First-principles data

## LuGa (Cmcm)
DFT-r2SCAN results
saturation magnetization: 0.051 T
spin polarization at EF: 25 %

## YZr2Co9 (R3m, no. 160)
DFT-r2SCAN results
saturation magnetization: 0.80 T
spin polarization at EF: -52 %

## PbAm2Si2S8 (Cc, no. 9)
DFT-r2SCAN results
saturation magnetization: 0.45 T

## EuReH9 (P63/mmc, no. 194)
DFT-r2SCAN results
saturation magnetization: 0.85 T

## Mn22CoC6 (Fm-3m)
DFT-r2SCAN results
saturation magnetization: 0.037 T
spin polarization at EF: 2 %

## CeRePO (P4/nmm, no. 129)
DFT-r2SCAN results
saturation magnetization: 0.11 T
spin polarization at EF: 65 %

## PbUS3 (Pnma, no. 62)
r2SCAN+rVV10 results
saturation magnetization: 0.17 T
spin polarization at EF: 100 %

## EuSnP (P4/nmm, no. 129)
r2SCAN+rVV10 results
saturation magnetization: 1.00 T
spin polarization at EF: 71 %

## CaCo4Sb12 (Im-3, no. 204)
DFT-r2SCAN results
saturation magnetization: 0.053 T
spin polarization at EF: 42 %

## Ni2IrPt2 (R-3m, no. 166)
DFT-r2SCAN results
saturation magnetization: 0.52 T
spin polarization at EF: -63 %

## Co3GeSb5 (P2/m, no. 10)
DFT-r2SCAN results
saturation magnetization: 0.020 T
spin polarization at EF: 5 %

## Fe3Rh4Si (I4/mmm, no. 139)
DFT-r2SCAN results
saturation magnetization: 1.39 T
spin polarization at EF: -51 %

## Rb2MgU2Se6 (C2/m, no. 12)
r2SCAN+rVV10 results
saturation magnetization: 0.13 T
spin polarization at EF: 100 %

## Li2PuCl8 (C2/m, no. 12)
r2SCAN+rVV10 results
saturation magnetization: 0.15 T

## MgNiPt2 (Cmmm, no. 65)
DFT-r2SCAN results
saturation magnetization: 0.23 T
spin polarization at EF: -44 %

## Sr6MgAl2 (Immm, no. 71)
DFT-r2SCAN results
saturation magnetization: 0.025 T
spin polarization at EF: -35 %

## LaYNpO6 (P-31c)
DFT-r2SCAN results
saturation magnetization: 0.082 T

## CrNi14Zn (P4/mmm, no. 123)
DFT-r2SCAN results
saturation magnetization: 0.38 T
spin polarization at EF: -67 %

## Sc5ZrIn3 (P63/mcm, no. 193)
DFT-r2SCAN results
saturation magnetization: 0.089 T
spin polarization at EF: 73 %

## MgCoNi2C (P4/mmm, no. 123)
DFT-r2SCAN results
saturation magnetization: 0.24 T
spin polarization at EF: 55 %

## Ni5Ir4 (I4/mmm, no. 139)
DFT-r2SCAN results
saturation magnetization: 0.53 T
spin polarization at EF: -33 %

## La2YbRhO6 (P21/c, no. 14)
DFT-r2SCAN results
saturation magnetization: 0.086 T

## NiSnF6·6H2O (R-3, no. 148)
r2SCAN+U+rVV10 results
saturation magnetization: 0.089 T

## SrLa2Mn2O7 (I4mm)
r2SCAN+U results
saturation magnetization: 0.60 T
spin polarization at EF: 100 %